{"formula": "ZrNiIrSn", "sg": "F-43m", "case": "119Sn Mössbauer parameters", "xc": "DFT-r2SCAN", "isomer shift against CaSnO3 or SnO2 (Sn) [mm/s]": 1.22, "quadrupole splitting (Sn) [mm/s]": 0.00}
{"formula": "Rb2Au3Sn2", "sg": "P2_1/c", "case": "119Sn Mössbauer parameters", "xc": "DFT-r2SCAN", "isomer shift against CaSnO3 or SnO2 (Sn) [mm/s]": 1.88, "quadrupole splitting (Sn) [mm/s]": 1.18, "field gradient Vzz (Sn) [×10²¹ V/m²]": -12.9, "field gradient's asymmetry (Sn)": 0.80}
{"formula": "ZnSn(SO4)2", "sg": "R-3", "case": "119Sn Mössbauer parameters", "xc": "DFT-r2SCAN", "isomer shift against CaSnO3 or SnO2 (Sn) [mm/s]": 4.68, "quadrupole splitting (Sn) [mm/s]": -0.20, "field gradient Vzz (Sn) [×10²¹ V/m²]": 2.44, "field gradient's asymmetry (Sn)": 0.00}
{"formula": "Cs3Sn2Br4Cl3", "sg": "Immm", "case": "119Sn Mössbauer spectrum", "xc": "r²SCAN+rVV10", "isomer shift against CaSnO3 or SnO2 (Sn) [mm/s]": 4.14, "quadrupole splitting (Sn) [mm/s]": -0.16, "field gradient Vzz (Sn) [×10²¹ V/m²]": 1.75, "field gradient's asymmetry (Sn)": 0.75}
{"formula": "Ti6Pd5Sn", "sg": "Immm", "case": "119Sn Mössbauer parameters", "xc": "DFT-r2SCAN", "isomer shift against CaSnO3 or SnO2 (Sn) [mm/s]": 1.56, "quadrupole splitting (Sn) [mm/s]": 1.05, "field gradient Vzz (Sn) [×10²¹ V/m²]": -12.6, "field gradient's asymmetry (Sn)": 0.01}